Crystal  Symmetry  Case  lab value  Functional  Remark  Result
H₂CoO₂  C2/m, No. 12  -  -  LDA+U  doubtful  calculated widest gap near the Fermi level 1.810 eV
delafossite CuAlO2  R-3m  -  -  GGA-PBEsol  -  calculated widest gap near the Fermi level 1.943 eV; calculated gap between filled and empty levels 1.943 eV
potassium gallium fluoride (KGaF₄)  I4̄m2, No. 119  -  -  r²SCAN+D3(BJ)  -  calculated widest gap near the Fermi level 6.137 eV; calculated gap between filled and empty levels 6.137 eV
ordered AlP₀.₇₅As₀.₂₅  Pm, No. 6  Zn dopant on an Al site (site 4 of 4), x_Zn = 12.5%  -  LDA  -  calculated widest gap near the Fermi level 1.463 eV; calculated gap between filled and empty levels 0.000 eV
tetragonal HfO₂  -  Y dopant on a Hf site, +0.75% biaxial strain in the (001) plane, 1/8 doping  undoped HfO2 (amorphous): band gap = 5.7 eV (electron energy loss spectroscopy)  HSE  -  calculated widest gap near the Fermi level 6.030 eV; calculated gap between filled and empty levels 0.000 eV; net spin moment of the cell 1 μB; largest spin moment on one atom 0.079 μB
Al6P3As2Sb  C2  -  -  revPBE+D3(BJ)  -  calculated widest gap near the Fermi level 1.089 eV; calculated gap between filled and empty levels 1.089 eV
tantalum oxide (Ta₂O₅)  Cmmm, No. 65  -  Ta2O5 (phase not stated): band gap = 3.9 eV  HSE03  -  calculated widest gap near the Fermi level 3.247 eV; calculated gap between filled and empty levels 3.247 eV
Bi₃SbS₃Te₃  -  neutral vacancy on the S sublattice (next to 5 Bi and 1 Sb) in a sheet, supercell size: 20 atoms  -  GGA-PBEsol  -  calculated widest gap near the Fermi level 0.519 eV; calculated gap between filled and empty levels 0.285 eV
gallium indium nitride (Ga₂InN₃)  P3m1, No. 156  -  -  HSE  -  calculated widest gap near the Fermi level 1.610 eV; calculated gap between filled and empty levels 1.610 eV
zinc-blende GeC  -  Al dopant on a Ge site, 1 of 16 replaced  -  GGA-PBEsol  -  calculated widest gap near the Fermi level 1.539 eV; calculated gap between filled and empty levels 0.000 eV
Bi₃SbTe₆  -  neutral vacancy on the Te sublattice (site 5 of 6) in a sheet, supercell size: 20 atoms  -  GGA-PBEsol  -  calculated widest gap near the Fermi level 0.420 eV; calculated gap between filled and empty levels 0.420 eV
WS2  -  neutral W vacancy in a sheet, under +1.2% of biaxial strain in its plane, 36-atom cell  -  r²SCAN  -  calculated widest gap near the Fermi level 0.644 eV; calculated gap between filled and empty levels 0.358 eV